Relaxed structures from a DFT study of a free-standing (0001) film of 6 cation layers cut from wurtzite (P63mc) ZnO; 2×2 cell, with 2 × (OH⁻ added on the positive face and H⁺ added on the negative face) per 36 Å² cell

They can include metastable forms, forms that only their symmetry keeps from distorting, and reference structures, such as a clean host or a free molecule. Many lattices were held, and may come from another functional. Learned potentials proposed many of the starting structures, and made any amorphous part.

A film (4 H, 26 O and 24 Zn atoms), relaxed in r2SCAN+rVV10:
54
Lattice="6.4613 0 0 3.2307 5.5957 0 0 0 30.9" pbc="T T F"
H 3.261 1.909 7.021
H 8.112 4.707 7.024
O 3.24 1.897 7.984
O 6.479 1.904 7.967
O 4.862 4.702 7.959
O 8.088 4.695 7.988
Zn 1.517 0.904 8.566
Zn 4.957 1.026 8.643
Zn 6.36 3.704 8.563
Zn 3.346 3.821 8.643
O 1.617 0.95 10.564
O 4.825 0.942 10.578
O 3.216 3.736 10.578
O 6.457 3.749 10.562
Zn 3.208 1.871 11.242
Zn 6.468 1.886 11.199
Zn 4.851 4.686 11.213
Zn 8.056 4.667 11.221
O 3.217 1.877 13.203
O 6.451 1.873 13.166
O 4.832 4.675 13.185
O 8.068 4.671 13.179
Zn 1.593 0.944 13.839
Zn 4.844 0.939 13.816
Zn 3.217 3.747 13.841
Zn 6.453 3.734 13.812
O 1.581 0.949 15.807
O 4.842 0.932 15.777
O 3.198 3.747 15.809
O 6.456 3.73 15.774
Zn 3.229 1.863 16.402
Zn 4.846 4.661 16.404
Zn 6.421 1.886 16.472
Zn 8.036 4.683 16.469
O 3.257 1.841 18.36
O 6.406 1.891 18.442
O 4.873 4.639 18.362
O 8.021 4.688 18.44
Zn 1.602 0.933 18.903
Zn 3.217 3.731 18.903
Zn 4.828 0.937 19.177
Zn 6.444 3.735 19.178
O 1.615 0.91 20.832
O 3.23 3.708 20.832
O 4.801 0.943 21.191
O 6.416 3.741 21.191
Zn 3.135 1.899 21.531
Zn 4.75 4.696 21.531
Zn 6.58 1.778 21.796
Zn 8.195 4.576 21.797
O 1.774 2.677 22.928
O 3.389 5.475 22.928
H 1.885 2.605 23.879
H 3.499 5.403 23.879

A film (4 H, 26 O and 24 Zn atoms), relaxed in r2SCAN+rVV10:
54
Lattice="6.4613 0 0 3.2307 5.5957 0 0 0 30.7" pbc="T T F"
H 3.273 1.886 7.023
H 8.119 4.684 7.023
O 3.26 1.878 7.987
O 6.504 1.886 7.967
O 4.889 4.684 7.967
O 8.106 4.676 7.987
Zn 1.537 0.884 8.575
Zn 4.982 1.007 8.637
Zn 6.383 3.682 8.575
Zn 3.366 3.805 8.637
O 1.63 0.938 10.571
O 4.85 0.93 10.574
O 3.234 3.728 10.574
O 6.476 3.735 10.571
Zn 3.229 1.86 11.223
Zn 6.484 1.875 11.218
Zn 4.869 4.673 11.218
Zn 8.075 4.658 11.223
O 3.241 1.863 13.18
O 6.471 1.868 13.189
O 4.855 4.666 13.189
O 8.087 4.661 13.18
Zn 1.628 0.938 13.836
Zn 4.852 0.928 13.821
Zn 3.237 3.726 13.821
Zn 6.474 3.736 13.836
O 1.64 0.95 15.804
O 4.849 0.913 15.781
O 3.233 3.711 15.781
O 6.486 3.748 15.804
Zn 6.453 1.864 16.396
Zn 4.838 4.662 16.396
Zn 3.27 1.866 16.477
Zn 8.116 4.663 16.477
O 6.408 1.872 18.349
O 4.793 4.67 18.349
O 3.295 1.857 18.451
O 8.141 4.655 18.451
Zn 1.596 0.958 18.907
Zn 6.441 3.756 18.907
Zn 4.89 0.907 19.167
Zn 3.275 3.704 19.167
O 1.506 1.045 20.822
O 6.352 3.842 20.822
O 4.923 0.862 21.199
O 3.308 3.659 21.199
Zn 6.477 2.033 21.613
Zn 4.862 4.831 21.613
Zn 3.166 1.7 21.681
Zn 8.012 4.498 21.681
O 2.55 0.314 23.055
O 7.397 3.112 23.055
H 7.951 2.628 23.677
H 6.336 5.426 23.677
